| crystal | space group | theory | mean imaginary dielectric constant ε₂ due to interband transitions at wavelengths of 800 to 2500 nm |
|---|---|---|---|
| SnCuHf₄C₂ | P6̄m2, no. 187 | r²SCAN | 36 |
| Zr2GaSi | Amm2 | r²SCAN | 23 |
| AlTiHf | P6₃/mmc, no. 194 | r²SCAN | 24 |
| La2Ir9B6 | P6/mmm | r²SCAN | 18 |
| GaRu₂La₂ | C2/c, no. 15 | r²SCAN | 34 |
| Al₄ZnCo₃ | P4/mmm, no. 123 | r²SCAN | 37 |
| Pd₃HfSr₂Sb₄ | P4̄m2, no. 115 | r²SCAN | 11 |
| La2IrPdAu | P4/nmm | r²SCAN | 21 |
| Y8P4S3 | C2/m | r²SCAN | 17 |
| NbNi2Te3 | P21/m | r2SCAN+rVV10 | 13 |
| In₂Pt₃Sc₂ | C2/m, no. 12 | r²SCAN | 32 |
| GaAgBaGe₂ | I4̄m2, no. 119 | r²SCAN | 32 |
| NiPdAs4 | P21/c | r²SCAN | 30 |
| Ir₂Dy₇Te₂ | Imm2, no. 44 | r²SCAN | 31 |
| Pd₂La₂Si | C2/c, no. 15 | r²SCAN | 38 |
| Ga₂ZnMgSr | I4̄m2, no. 119 | r²SCAN | 15 |